Calculated properties

amorphous Ta2O5 network, one Ne atom, at one cell's bottleneck, in a ring of 5 Ta and 5 O atoms, centred 1.5 Å from the nearest atom of the undisturbed glass, closest contact Ne to O 2.29 Å
functional: r2SCAN+rVV10
remark: not checked against measurements; a learned potential made the glass; the top is approximate, as no saddle converged
Ea for permeation (highest transition state on the easiest route through the glass vs. the free gas): 1.17 eV
percolation barrier for diffusion through the glass, measured from the deepest site: 1.25 eV
ZPE correction to the activation energy of permeation: 0.04 eV

a shorted capacitor of wurtzite ZnO (0001) between Co(0001) electrodes, 8 cation planes thick, hcp Co strained to fit the film, abrupt single-domain model
functional: r2SCAN+rVV10
remark: not checked against measurements; an electrode reconstructed; carriers spilled into the film in r2SCAN+rVV10, so barriers and fields reflect a pinned band edge, not the interface
out-of-plane electric field in the film (negative when opposite to the polarization): 5.5 MV/cm

gaseous CH2FCHF, name: 1,2-difluoroethyl radical
functional: G0W0@ωB97X-D3(BJ)//ωB97X-D3(BJ)
remark: not checked against measurements
vertical ionization energy from occupied level 13 (counted from the HOMO, degenerate levels as one): 21.6 eV
vertical ionization energy from occupied level 14 (counted from the HOMO, degenerate levels as one): 25.0 eV
vertical ionization energy from occupied level 15 (counted from the HOMO, degenerate levels as one): 25.5 eV
vertical ionization energy from occupied level 16 (counted from the HOMO, degenerate levels as one): 37.2 eV
vertical ionization energy from occupied level 17 (counted from the HOMO, degenerate levels as one): 38.7 eV

Cl(ads) on the (Co,Si)-terminated (100) face of CoSi, 1.3 Cl/nm², most stable site
functional: rev-vdW-DF2
remark: this method missed its lab check on pure metals; the clean slab may be magnetic
reaction energy of HCl(g) → Cl* + ½ H2(g), negative if exothermic: -1.20 eV

Ti(0001) with a terrace I density of 3.4 per nm², etch step *TiI3 + *I → TiI4(g) (the Ti is an adatom, and takes I from the terrace), surface unit cell of 1.19 nm²
functional: RPBE//r2SCAN+rVV10
remark: not checked against measurements; a higher saddle may lie on the way; its electronic state is in doubt; other bonds change too; r2SCAN+rVV10's magnetism here may be an artefact; the reference surface isn't in its lowest form
reverse barrier from the adsorbed products: 0.08 eV

amorphous CaMgSi2O6, reaction Ca-O + H2 → Ca-H + H-O of one molecule with one Ca-O bond, at one 2.24 Å bond picked for a low transition state, with the attacked Ca bonded to 5 O, and the leaving O to 1 Si, 1 Mg and 1 Ca at angles of 99° and 107° to the bond
functional: rev-vdW-DF2 on r2SCAN+rVV10 geometries
remark: not checked against measurements; a learned potential made the glass; other bonds change too; the search is unsure in glasses with a metal
energy of the unreacted molecule adjacent to the bond vs. the isolated molecule and guest-free glass: 0.07 eV

Ru(0001), with a quarter layer of O in hcp hollows (2×2), band of the Pt-C stretch of CH bonded to two C and Pt (mixed with the skeletal bend at CH bonded to two C and Pt; one mode per cell) at the reacting site after the step Pt(MeCp)Me3 → C9H15Pt* + H* (Pt(MeCp)Me3 dissociates at a C-H bond of the ring's methyl), 1.0 nm² cell
functional: rev-vdW-DF2
remark: the product may have lower forms
average bond length for the stretching mode: 2.337 angstrom

Si(OH)-CH2 at a corner of Si4(CH2)6 (other corners bearing H, cluster model of SiC) + OH⁻ in water, Si-C bond cleavage, extra explicit waters: 3, etchant: 1 M, mechanism: associative
functional: PBE0-D3(BJ)/SMD//B3LYP-D4
remark: this method missed its lab check
G(reactant complex) − G(separated reactants) at 25 °C: -0.2 kJ/mol
ΔG‡(TS1) vs. separated reactants (Si–O formation, 25 °C): 94.6 kJ/mol
G_rel of the intermediate (adduct, 25 °C, separated reactants as reference): 87.0 kJ/mol
Gibbs free energy of TS2 (Si–C bond cleavage with H transfer) relative to the separated reactants at 25 °C: 132.6 kJ/mol
Gibbs free energy of the product complex relative to the separated reactants at 25 °C: -59.7 kJ/mol

reaction Cu(dmap)2* → Cu(dmap)* + dmap* on Al-terminated θ-CuAl2(001) precovered with 15.9 Al per nm², 1.83 nm² cell, dmap: 1-dimethylamino-2-propoxide
functional: RPBE//rev-vdW-DF2
remark: the surface itself rearranges; the clean surface was searched harder than the layer; it binds differently on the clean surface; the clean surface's value is doubtful
change in transition-state energy from the clean surface, with both energies relative to the gas: 0.26 eV

α-Ge, C–Sn complex (C_Ge–Sn_Ge), at the measured lattice, charge 0, C3v symmetry, local vibrational mode: the highest of 2, 2-fold degenerate
functional: r2SCAN meta-GGA
harmonic isotope shift ν(¹³C) − ν(¹²C) for substitution of the defect C atom: -19.4 1/cm

α-quartz SiO2, B–Hf complex (B_Si–Hf_Si), charge 0, spin 1/2, about C1 symmetry, nucleus: Si with 4 O at 1.60 to 1.61 Å, 4.26 Å from the atom with the most spin
functional: DD-PBE0 on HSE06 geometries
remark: the isotropic part lacks core polarization
²⁹Si isotropic hyperfine coupling constant: -1.15 MHz
silicon-29 dipolar hyperfine coupling constant (A∥ − A_iso)/2: -0.21 MHz

tetragonal Ru2Al3 (I4/mmm, No. 139), interstitial Br diffusion, along the fastest axis, which lies in the (001) plane, Br2 pressure of 1 bar, dilute-solution approximation, ignoring compound phases
functional: RPBE + harmonic transition-state theory on rescaled r2SCAN geometries and vibrations
remark: not checked against measurements; the small cell strains the interstitial, raising its energy; the small cell strains the saddle, raising its energy; reaching this path from the most stable site may cost more
base-10 logarithm of the permeability in atoms per meter per second at 100 °C: -92.9
base-10 logarithm of the permeability in atoms per meter per second at 400 °C: -43.8
base-10 logarithm of the permeability in atoms per meter per second at 800 °C: -21.0

B1 MgO, Ga–Sc complex (Ga_Mg–Sc_Mg), charge -1, spin 1/2, about C2v symmetry, nucleus: O with 5 Mg at 2.04 to 2.15 Å and 1 Ga at 2.19 Å, 4.54 Å from the atom with the most spin, mean of 2 alike
functional: HSE06 hybrid DFT
spin-up minus spin-down p occupation in the atom's PAW sphere: -0.005 electrons

ferroelectric orthorhombic (Pca2_1) Hf0.5Zr0.5O2(111) sandwiched between short-circuited Rh(111) electrodes, 6 cation planes thick, ordered alloy, fcc Rh strained to fit the film, abrupt single-domain model, polarization counted from cubic fluorite, with 1/2 N added for each outermost cation at its top interface, polarized away from the top interface, planes counted from the interface that the polarization points away from
functional: r2SCAN+rVV10
remark: not checked against measurements
out-of-plane polar cation–anion displacement in cation layer 1: 0.14 angstrom
out-of-plane polar cation–anion displacement in cation layer 2: 0.14 angstrom
out-of-plane polar cation–anion displacement in cation layer 3: 0.15 angstrom
out-of-plane polar cation–anion displacement in cation layer 4: 0.15 angstrom
out-of-plane polar cation–anion displacement in cation layer 5: 0.14 angstrom
out-of-plane polar cation–anion displacement in cation layer 6: 0.20 angstrom

amorphous InZnO_x (In/Zn = 1/3), O atom (bonded to 1 In and 3 Zn; 3.89 Å from the defect) at an O vacancy (charge +2; the missing O was bonded to 1 In and 3 Zn; nearest metals Zn at 2.3 Å, In at 2.3 Å, Zn at 2.6 Å, Zn at 2.7 Å and Zn at 2.7 Å)
functional: LAK on r2SCAN geometries
remark: such values missed their lab check; a learned potential made the glass
¹⁷O quadrupolar coupling constant C_Q: 1.30 MHz

otherwise clean AlN(10-10), reaction Ga(CH3)2* → GaCH3* + CH3* (decomposition of an adsorbed fragment; the group's CH3 moves to a surface Al atom that is three or more bonds from its site, and its Ga atom bonds to a surface N atom that is two bonds from its site) at two bonded surface atoms (Al-H and N-Ga(CH3)2), 1.23 nm² cell
functional: HSE06-D3(BJ)//r2SCAN+rVV10
remark: r2SCAN+rVV10 missed its lab check on barriers
activation energy barrier (Ea): 0.28 eV
reverse barrier: 0.30 eV

AlH(CH3)2* → Al(CH3)2* + H* on the Al-terminated RuAl(100) surface with 11.2 CO/nm² preadsorbed, 1.07 nm² surface supercell
functional: r2SCAN+rVV10//rev-vdW-DF2
remark: the same calculation in rev-vdW-DF2 missed its lab check on clean surfaces' barriers; the surface itself rearranges; the layer rearranges into a higher form than its reference, and a lower one may exist
transition-state energy referenced to the vapour-phase reactant: 0.67 eV

amorphous HfAl2O5 network, one Ar atom, at one cell's bottleneck, in a ring of 4 Al, 1 Hf and 5 O atoms, centred 1.84 Å from the nearest atom of the undisturbed glass, closest contact Ar to O 2.38 Å
functional: r2SCAN+rVV10
remark: a learned potential made the glass
hop length d over the migration barrier: 4.2 angstrom
maximum net displacement of a glass atom in the jump over the barrier: 1.3 angstrom
diffusion barrier of that individual hop from its less stable site, with coarser settings: 1.17 eV
saddle-point energy of that single hop relative to its lower-energy endpoint (lower-precision settings): 2.14 eV

clean Rh(111), Mo atom (in Cl3MoO; bonded to O and 3 Cl, and to 3 Rh of the surface) of the adsorbed product of the step MoOCl4 → MoOCl3* + Cl*, 1.01 nm⁻² coverage
functional: RPBE ΔSCF on r2SCAN+rVV10 geometries
remark: not checked against measurements; the product may have lower forms; less sure for a transition metal in a compound
ΔBE(Mo 3d5/2) vs. Mo bonded to O and 4 Cl in MoOCl4(g) (adsorbate-free surface work function added): -5.41 eV

initially bare cubic TaN(100), then modified (N replaced by O: 7.8 per nm²), recoil ejection of O from the surface, kick along the outward normal to the O atom, which has 2 O-Ta bonds to the surface and is outermost, 0.77 nm² cell at 0 K
functional: RPBE on r2SCAN geometries
remark: not checked against measurements
energy cost of removing a neutral oxygen atom with all atomic positions fixed: 8.18 eV

O vacancy near the interfaces of HfO2 over SiO2 on Si(001), 2.8 Å into the amorphous HfO2 from interface 3, the second interface of SiO2 with HfO2, at a site bonded to 4 Hf, Fermi level at the VBM of Si, against O2 molecules
functional: HSE06 hybrid DFT
remark: one site in one model; not checked against measurements
formation energy of the 0 charge state: 6.23 eV

CH4/RhAl(110) adsorption system (Al/Rh-terminated, 7.9 CH3/nm² preadsorbed), 1.01 nm² surface supercell
functional: r2SCAN+rVV10//rev-vdW-DF2
remark: the same calculation in rev-vdW-DF2 missed its lab check on clean surfaces
adsorption energy, with more negative values meaning stronger binding: -0.13 eV
change in adsorption energy relative to the clean surface (positive = weaker binding): 0.01 eV

bare monoclinic HfO2(001), surface Hf atom (bonded to 6 O, and to Co of the adsorbate; 1.1 Å below the adsorbate-free surface's top heavy atom) beside intact adsorbed CoCp(CO)2, coverage 0.95 per nm²
functional: r2SCAN on r2SCAN+rVV10 geometries
remark: the surface is metastable, as it has a lower form; a bond of the surface opens; less sure, as electrons probably drifted into a level that the hole pulls down
final-state partial charge on Hf from Bader analysis, including the charge of the core hole: 2.52 e

tin-oxo resist model compound Sn(CH3)(OH)2-OSn(OH)2CH3 undergoing Sn–O cleavage by HF in aqueous medium, microsolvated by 3 additional H2O, etchant at 1 M, associative route (new group binds the metal first), not the lowest identified
functional: r2SCAN-D4/SMD//B3LYP-D4
remark: this method missed its lab check; the metal has fewer neighbors than in many solids, so may react far more easily than its film; the metal may hold too few waters; ωB97M-V's barriers on metals are below measured ones; forms with a further bridge, which can be much lower, were left out
ΔG‡(25 °C, largest rise from reactants or any earlier minimum): 25.2 kJ/mol

oxygen interstitial (O_i) in a-In-Ga-Zn-O with In:Ga:Zn = 2:1:1, site hosting a peroxo group at defect charge 0, one O neighboring Ga at 2.01 Å and In at 2.18 Å, its partner three In at 2.20, 2.21 and 2.60 Å, Fermi level at the bottom of the conduction band, with respect to 1/2 O2
functional: HSE06 (relaxed in HSE06)
remark: a learned potential made the glass; not checked against measurements, and a related check on crystals missed; one site in one model; includes a lasting rearrangement of the glass
energy required to form the defect in charge state -2: -0.74 eV

gas-phase ligand exchange Ti(N(CH3)2)4 + SiH2Cl2 → TiH(N(CH3)2)3 + SiHCl2N(CH3)2
functional: ωB97X-D3(BJ)
ΔSTS (298 K, 1 bar, singlet, step 1 of 2, vs. separated reactants): -223.5 J/(mol K)
ZPE contribution to ΔH‡ referenced to infinitely separated reactants (singlet channel, step 1 of 2): 16.5 kJ/mol

the reaction Si2H6* → SiH3SiH2* + H* on Si-terminated IrSi(011) (axes b < a < c) precovered with 4.4 PF3 per nm², 1.57 nm² cell
functional: rev-vdW-DF2
remark: not checked against measurements; the surface itself rearranges; a bond is so stretched that an adsorbate may be little more than its pieces
ΔE_rxn (species adsorbed separately): -0.59 eV

O vacancy near the interface of SiO2 on polar Al0.25Ga0.75N surfaces, 3.0 Å into the amorphous SiO2 from interface 1, the metal face, (0001), of Al0.25Ga0.75N against SiO2, total charge 0, reaction: Si-Si + H2 → Si-H + H-Si
functional: r2SCAN+rVV10 + transition-state theory with a kT/h prefactor
remark: one path at one site in one model; not checked against measurements
log10 of the ZPE-corrected forward rate constant in s⁻¹ at 125 °C: 6.9
log10 of the ZPE-corrected forward rate constant in s⁻¹ at 400 °C: 9.6
log10(k_reverse [s⁻¹]) at 125 °C, incl. ZPE: -9.0
log10(k_reverse [s⁻¹]) at 400 °C, incl. ZPE: 0.2

tetragonal ordered In0.5Al0.5P (P-4m2, No. 115), N atom occupying a P lattice site (N_P)
functional: r2SCAN with HSE06 band edges
remark: a charge may not be stable
trap level Et − Ev (0/2-): 2.26 eV
trap depth Ec − Et (0/2-): 0.00 eV

α-AlF3(01-12) at its fivefold site, ligand transfer F* + BCl3 → Cl* + BFCl2, which hands Cl to a top Al atom (originally bonded to 5 F; already with 2 Cl in place of as many F), 1.92 nm² cell
functional: rev-vdW-DF2//r2SCAN+rVV10
remark: not checked against measurements
E_ads before reaction (negative = bound): -0.85 eV

Si(100)-(2×1) with one OH and one H coadsorbed on each dimer in a non-alternating arrangement along the row, S atom (in F2S, which has no bond to the surface; bonded to 2 F; accepting an H bond from O) of reacted SF4 (split into F2S (with no bond to the surface) and 2 × F (on Si)), 0.85 nm⁻² coverage
functional: r2SCAN on r2SCAN+rVV10 geometries
remark: the surface is metastable, as it has a lower form; other products may be lower; less sure, as electrons probably drifted into a level that the hole pulls down; a charge-transfer final state, so the main line may lie higher
final-state partial charge on S from Bader analysis, including the charge of the core hole: 1.16 e
extra electrons in the adsorbate's Bader volumes with the core hole relative to the ground state (overestimate of charge transfer): 0.65

4H-SiC (P63mc), P on Si's site next to Sc on Si's site, 4H polytype, charge +1, spin 1/2, on the quasi-cubic site of Si and the quasi-cubic site of Si, about C1 symmetry, nucleus: Sc with 5 C at 2.09 to 2.93 Å, part of the defect, 2.15 Å from the atom with the most spin
functional: HSE06 hybrid DFT
remark: transition-metal guests' couplings missed their lab check; rough, as it's sensitive to the k-mesh
isotropic ⁴⁵Sc hyperfine coupling constant A_iso: 28.5 MHz
b(⁴⁵Sc) (where A∥ = a + 2b): 32.0 MHz